{"formula": "Ni3Cu3Sb2", "sg": "Pmm2", "xc": "PET-OMat-S (machine-learned potential)", "bulk modulus [GPa]": 133}
{"formula": "L12 YPt3", "xc": "PW91", "bulk modulus [GPa]": 170}
{"formula": "Fe2PtPd", "sg": "I4/mmm", "xc": "SevenNet-0 (machine-learned potential)", "bulk modulus [GPa]": 127}
{"formula": "Bi2FeGaO6", "sg": "R3", "xc": "MACE-MPA-0 (machine-learned potential)", "bulk modulus [GPa]": 98}